BeH₄N₂ in I4̄2d by r²SCAN => net spin moment 0.0 μB per atom
Ga₂Zr in I4₁/amd by r²SCAN => net spin moment 0.0 μB per atom
Ca2Ir5B2As in P4/mbm by r²SCAN => net spin moment 0.0 μB per atom
Zr2WTc in Fm-3m by r2SCAN+rVV10 => net spin moment 0.0 μB per atom
Ni₂P₂Tl in I4/mmm by r²SCAN => net spin moment 0.0 μB per atom
L21 AlCu₂Sc by GGA-PBE => net spin moment 0.0 μB per atom
LaCuC in P42/mmc by r²SCAN => net spin moment 0.0 μB per atom
I₂La₂Ru in R3m by optB86b-vdW => net spin moment 0.0 μB per atom
SeTeTi in P3m1 by optB86b-vdW => net spin moment 0.0 μB per atom
BaRu4B4 in P42/n by GGA-PBE => net spin moment 0.0 μB per atom
ThIr2B2 in Fddd by r²SCAN => net spin moment 0.0 μB per atom
BaCaCu₃ in R3̄m by r²SCAN => net spin moment 0.0 μB per atom
Mg₂Pt in I4/mmm by r²SCAN => net spin moment 0.0 μB per atom
BaPd2 in Imma by r2SCAN+rVV10 => net spin moment 0.0 μB per atom
AlO₄V in Cmcm by r²SCAN => net spin moment 0.0 μB per atom
BaHg2CdS4 in I222 by r2SCAN+rVV10 => net spin moment 0.0 μB per atom